Calculated properties

crystal	case	theory	remark	result
a Ge dangling bond (backed by two Ge and one O) near the interface of GeO2 on Ge(001)	0.9 Å into the Ge from interface 1, total charge 0, reaction: Ge-H + H2O → Ge-OH + H2	r²SCAN	one path at one site in one model; an end point may not be fully relaxed; the path dips below its start; not checked against measurements	relative energy of the initial configuration (zero: neutral passivated defect alone + gaseous H2O) 0.26 eV
a Si dangling bond (backed by three Si) near the interface of SiO2 on Si0.75Ge0.25(001) strained to Si	0.8 Å into the Si0.75Ge0.25 from interface 2, total charge 0, reaction: Si-F + H2O → Si-OH + HF	r²SCAN	one path at one site in one model; may include a change elsewhere in the stack; not checked against measurements	relative energy of the initial configuration (zero: neutral passivated defect alone + gaseous H2O) 0.43 eV; energy of the transition state with respect to a lone neutral passivated site and a free H2O molecule 1.13 eV; product-state energy referenced to the isolated neutral passivated defect and gaseous H2O 0.75 eV
Si4O5N2 on (001)-oriented Si	Si dangling bond (backed by three Si, a model of the Pb1 centre) near the interface, 1.0 Å into the Si from interface 2, total charge 0, reaction: Si-H + H2O → Si-OH + H2	HSE06	one path at one site in one model; the bonds that change differ from those named; not checked against measurements	relative energy of the initial configuration (zero: neutral passivated defect alone + gaseous H2O) -0.08 eV; energy of the transition state with respect to a lone neutral passivated site and a free H2O molecule 1.88 eV
Si dangling bond (three C back bonds) near the interface of SiO2 with the polar faces of 4H-SiC	0.8 Å into the 4H-SiC from interface 1, the Si face, (0001), of 4H-SiC against SiO2, total charge 0, reaction: Si-H + H2O → Si-OH + H2	RPBE	one path at one site in one model; not checked against measurements	relative energy of the initial configuration (zero: neutral passivated defect alone + gaseous H2O) 0.24 eV; energy of the transition state with respect to a lone neutral passivated site and a free H2O molecule 2.14 eV; product-state energy referenced to the isolated neutral passivated defect and gaseous H2O 0.28 eV
Si dangling bond (back-bonded to two Ge and one Si) near the HfO2/SiO2/Si0.75Ge0.25(001) interface with Si0.75Ge0.25 strained to Si	0.6 Å into the Si0.75Ge0.25 from interface 4, the lower (001) face of Si0.75Ge0.25 against SiO2, total charge 0, reaction: Si-F + H2O → Si-OH + HF	r²SCAN	one path at one site in one model; not checked against measurements	relative energy of the initial configuration (zero: neutral passivated defect alone + gaseous H2O) 0.23 eV; energy of the transition state with respect to a lone neutral passivated site and a free H2O molecule 1.83 eV; product-state energy referenced to the isolated neutral passivated defect and gaseous H2O 0.50 eV
Si3≡Si• dangling bond near the Si2N2O/Si(001) interface	1.0 Å into the Si from interface 2, total charge 0, reaction: Si-H + H2O → Si-OH + H2	HSE06	one path at one site in one model; not checked against measurements	relative energy of the initial configuration (zero: neutral passivated defect alone + gaseous H2O) 0.56 eV; energy of the transition state with respect to a lone neutral passivated site and a free H2O molecule 1.79 eV; product-state energy referenced to the isolated neutral passivated defect and gaseous H2O 0.60 eV